compound & symmetry & system & method & remark & result \\
\hline
monoclinic ZrPtS3Se & Pm, no. 6 & - & rev-vdW-DF2 & - & bulk modulus K 39 GPa \\
orthorhombic NbSi & Cmmm, no. 65 & - & PBEsol & - & volume per atom 15 A^3/atom \\
Cs2LiCrH6 & P-3m1 & spins ferromagnetic & revTPSS & doubtful: it includes the strain energy of another functional's geometry & ΔEf -0.3 eV atom⁻¹ \\
monoclinic PdNi4 & C2/m, no. 12 & - & SevenNet-l3i5 (machine-learned potential) & without LO-TO splitting & highest phonon wavenumber at q = 0 (without LO–TO splitting) 254 cm⁻¹ \\
orthorhombic Al2NbVO8 & Pmma, no. 51 & - & HSE06 & - & unit-cell edge length a 5.805 Å; unit-cell parameter b 5.791 Å; lattice constant c 8.188 Å; ρ_calc 3.931 g/cm3; mean NN distance 1.744 Å; shortest center-to-vertex distance in the O coordination polyhedron 1.703 Å \\
Zr3TiC2Ga2 & P3m1 & - & PET-MAD-S 1.6 (machine-learned potential) & - & Voigt–Reuss–Hill shear modulus 97.25 GPa; Young's modulus (Voigt–Reuss–Hill average) 233.4 GPa; C11 269.8 GPa; C12 66.52 GPa; C13 63.90 GPa; C33 241.1 GPa \\
orthorhombic Sc10Sb3As5Te2 & Amm2, no. 38 & - & MACE-MPA-0 (machine-learned potential) & - & Voigt–Reuss–Hill shear modulus 46.27 GPa; Young's modulus (Voigt–Reuss–Hill average) 113.7 GPa; VRH Poisson's ratio 0.229; polycrystalline longitudinal sound velocity 5.046 km s⁻¹; transverse acoustic velocity vT in polycrystalline form 2.994 km s⁻¹; Debye characteristic temperature from elastic data 345.9 K \\
monoclinic CuNCO & Cm, no. 8 & +1.2% axial strain in the [010] direction & LDA & doubtful & harmonic mean of the directional hole effective masses 3.401 m0 \\
tetragonal Cu2CdHfSe4 & I-42m, no. 121 & - & optB88-vdW & - & theoretical energy gap 0.9 eV \\
triclinic C16H11ClO & P1, no. 1 & under biaxial strain of -0.5% in the (001) plane & r²SCAN+D3(BJ)-ATM & - & theoretical energy gap 2.4 eV \\
hexagonal Ta2SiC & P6_3/mmc, no. 194 & - & r2SCAN & - & ΔEf -0.6 eV atom⁻¹ \\
monoclinic Rb2PbBr4 & C2/m, no. 12 & - & rev-vdW-DF2 & - & theoretical Eg (direct) 2.903 eV \\
trigonal Ga7AlTe2Se6 & P3m1, no. 156 & +1% axial strain in the [1-100] direction & AK13 & - & harmonic mean of the directional hole effective masses 0.636 m0 \\
orthorhombic Pd3Al5 & Pmmm, no. 47 & at the lattice parameters of Ag3Al5 & PBEsol & - & theoretical energy gap 0.0 eV \\
rhombohedral Ru3Sn4 & R-3m, no. 166 & - & r2SCAN & - & C33 232.9 GPa; C44 49.91 GPa; VRH Poisson's ratio 0.348; polycrystalline longitudinal sound velocity 4.690 km s⁻¹; transverse acoustic velocity vT in polycrystalline form 2.265 km s⁻¹; Debye characteristic temperature from elastic data 287.0 K \\
Sc2FeAl4Sn2 & I4/mmm & - & vdW-DF-cx & - & density of states N(E) averaged over approximately EF ± 0.2 eV 0.343 states/eV per atom \\